When Sc$_{5}$Co$_{4}$Cu [P4/mmm] is calculated with optB88-vdW, the electronic DOS in a window of about ±0.2 eV centered on the Fermi energy is 0.528 states/eV per atom. When the (111) surface plane of Ti$_{3}$Ga [Pm$\bar{3}$m] (film thickness 9.2 Å) is calculated with WC, the electronic DOS in a window of about ±0.2 eV centered on the Fermi energy is 1.484 states/eV per atom. When the (101) surface of TaV2Fe3 [P4/mmm] (10.7 Å film) is calculated with DFT-PBEsol, the electronic DOS in a window of about ±0.2 eV centered on the Fermi energy is 0.728 states/eV per atom. When the (100) surface plane of Hf$_{2}$ZrNbN$_{4}$ [I$\bar{4}$m2] (film thickness 6.7 Å) is calculated with DFT-HSE06, the electronic DOS in a window of about ±0.2 eV centered on the Fermi energy is 0.297 states/eV per atom. We ran DFT-r2SCAN on TiTa$_{4}$Mn$_{5}$ [P4/mmm] and found that its electronic DOS in a window of about ±0.2 eV centered on the Fermi energy is 0.540 states/eV per atom, its Hill-averaged shear modulus G$_{H}$ is 114.3 GPa, its E$_{Hill}$ is 295.7 GPa, its C11 is 470.2 GPa, its C12 is 125.6 GPa and its C13 is 122.1 GPa. When Sc$_{6}$ZnTe$_{2}$ [P$\bar{6}$2m] is calculated with DFT-HSE06, the electronic DOS in a window of about ±0.2 eV centered on the Fermi energy is 0.716 states/eV per atom. We ran DFT-HSE06 on TaPd2Zn [P4/mmm] and found that its electronic DOS in a window of about ±0.2 eV centered on the Fermi energy is 0.386 states/eV per atom and its mean Fermi speed is 6.702 10⁵ m/s. We ran DFT-PBEsol on Zr$_{3}$N$_{2}$ [R$\bar{3}$c] and found that its electronic DOS in a window of about ±0.2 eV centered on the Fermi energy is 0.430 states/eV per atom. We ran r2SCAN+rVV10 on the (110) surface plane of TaRuCoZn [F$\bar{4}$3m] (film thickness 8.5 Å) and found that its electronic DOS in a window of about ±0.2 eV centered on the Fermi energy is 0.613 states/eV per atom. When Sc$_{2}$TiRu$_{3}$Si$_{3}$ [Amm2] is calculated with HSE12, the electronic DOS in a window of about ±0.2 eV centered on the Fermi energy is 0.167 states/eV per atom. When MoRhPt [I4mm] is calculated with DFT-HSE06, the electronic DOS in a window of about ±0.2 eV centered on the Fermi energy is 0.624 states/eV per atom and the mean Fermi speed is 6.127 10⁵ m/s. We ran DFT-HSE06 on the (10$\bar{1}$0) surface plane of La$_{2}$PdAl$_{6}$ [P$\bar{3}$m1] (film thickness 15.7 Å) and found that its electronic DOS in a window of about ±0.2 eV centered on the Fermi energy is 0.452 states/eV per atom. When PtSbSe [P3m1] is calculated with BEEF-vdW, the electronic DOS in a window of about ±0.2 eV centered on the Fermi energy is 0.453 states/eV per atom and the mean Fermi speed is 6.837 10⁵ m/s. When SrScPt$_{2}$Zn [I$\bar{4}$m2] is calculated with DFT-PBEsol, the electronic DOS in a window of about ±0.2 eV centered on the Fermi energy is 0.493 states/eV per atom, the Hill-averaged shear modulus G$_{H}$ is 30.45 GPa, the E$_{Hill}$ is 82.44 GPa, the C11 is 114.6 GPa, the C12 is 73.52 GPa and the C13 is 81.73 GPa. When Si4C [I41/amd] is calculated with BEEF-vdW, the electronic DOS in a window of about ±0.2 eV centered on the Fermi energy is 0.089 states/eV per atom. We ran DFT-r2SCAN on the (110) surface plane of CaAuZn$_{3}$ [Cmcm] (film thickness 5.1 Å) (remark: doubtful) and found that its electronic DOS in a window of about ±0.2 eV centered on the Fermi energy is 0.449 states/eV per atom. We ran DFT-PBEsol on Sc$_{2}$Zr$_{3}$N$_{4}$ [P$\bar{3}$m1] (remark: doubtful: the average over energy may be far from the value at the Fermi level itself, and can even change the other way) and found that its electronic DOS in a window of about ±0.2 eV centered on the Fermi energy is 0.408 states/eV per atom. We ran r2SCAN+SOC on the (110) surface plane of BaPdP [I4$_{1}$md] (film thickness 12.4 Å) and found that its electronic DOS in a window of about ±0.2 eV centered on the Fermi energy is 0.534 states/eV per atom. When the (110) surface plane of TiIrPdCu [F$\bar{4}$3m] (film thickness 4.3 Å) is calculated with HSE12s, the electronic DOS in a window of about ±0.2 eV centered on the Fermi energy is 0.426 states/eV per atom. When the (11-20) surface of Ni3N [P6322] (9.1 Å film) is calculated with DFT-r2SCAN, the electronic DOS in a window of about ±0.2 eV centered on the Fermi energy is 0.663 states/eV per atom. When the (110) surface plane of WPt$_{4}$ [I4/m] (film thickness 4.4 Å) is calculated with DFT-r2SCAN, the electronic DOS in a window of about ±0.2 eV centered on the Fermi energy is 1.000 states/eV per atom. When the (11-20) surface of 1T-PdSe2 [P-3m1] (7.5 Å film) is calculated with r2SCAN+rVV10, the electronic DOS in a window of about ±0.2 eV centered on the Fermi energy is 0.438 states/eV per atom. When the (100) surface of Ti2Pd2Ag [P4/mbm] (14.8 Å film) is calculated with r2SCAN+D3(BJ)-ATM, the electronic DOS in a window of about ±0.2 eV centered on the Fermi energy is 1.030 states/eV per atom. We ran DFT-HSE06 on FePt$_{5}$ [P$\bar{6}$2m] and found that its electronic DOS in a window of about ±0.2 eV centered on the Fermi energy is 0.474 states/eV per atom, its near-E$_{F}$ spin polarization is -49.40 % and its largest local magnetic moment (spin contribution) is 3.792 μB.